DFT results

compound	space group	theory	result
RbMo3Se3	P6_3/m	DFT-r2SCAN	electrons per atom (filled shells, Rb 4p) 6.0; band centre from the Fermi level (filled shells, Rb 4p) -12.37 eV; electrons per atom (filled shells, Mo 4d) 5.1; band centre from the Fermi level (filled shells, Mo 4d) -3.30 eV; electrons per atom (filled shells, Se 4p) 4.6; band centre from the Fermi level (filled shells, Se 4p) -4.06 eV
Mg3VN3	Cmcm	DFT-r2SCAN	electrons per atom (filled shells, V 3d) 3.5; band centre from the valence band top (filled shells, V 3d) -3.29 eV; electrons per atom (filled shells, N 2p) 4.6; band centre from the valence band top (filled shells, N 2p) -3.75 eV